First-principles data

crystal & space group & system & theory & remark & nearest-neighbor Ge-P distance (charge state 0) [Å] & off-centre displacement of the Ge atom at charge 0 [Å] & nearest-neighbor Ge-P distance (charge state -1) [Å] & off-centre displacement of the Ge atom at charge -1 [Å] \\
\hline
ordered In$_{0.5}$Al$_{0.5}$P & P$\bar{4}$m2, no. 115 & germanium at the aluminum position & r²SCAN & this charge state isn't settled & 2.44 & 0.07 & 2.51 & 0.20 \\